Q: What does r2SCAN+D3(BJ) give for 2H-CuGaO2 (remark: doubtful: it includes the strain energy of another functional's geometry)?
A: The relative total energy (R-3m phase taken as zero) is -0.05 meV atom⁻¹.

Task: estimate the r2SCAN+rVV10 result for SiP in R3m.
Answer: relative total energy (R-3m phase taken as zero) 0.19 meV atom⁻¹

Task: estimate the SevenNet-l3i5 (machine-learned potential) result for AgRhS2 in R3m.
Answer: relative total energy (R-3m phase taken as zero) 30.33 meV atom⁻¹

Task: estimate the MACE-MPA-0 (machine-learned potential) result for Y2C in Cmcm.
Answer: relative total energy (R-3m phase taken as zero) 51.25 meV atom⁻¹

Task: estimate the PET-MAD-S 1.6 (machine-learned potential) result for AgAlS2 in R3m.
Answer: relative total energy (R-3m phase taken as zero) 21.57 meV atom⁻¹

Task: estimate the PBEsol+D3(BJ) result for ordered Mg0.5Cd0.5O in R3m.
Answer: relative total energy (R-3m phase taken as zero) 138.3 meV atom⁻¹

Task: estimate the PBEsol result for ordered MgS0.5Se0.5 in P-4m2.
Answer: relative total energy (R-3m phase taken as zero) 59.06 meV atom⁻¹

Q: What does r2SCAN+rVV10 give for BSe in Fmm2?
A: The relative total energy (R-3m phase taken as zero) is 20.46 meV atom⁻¹.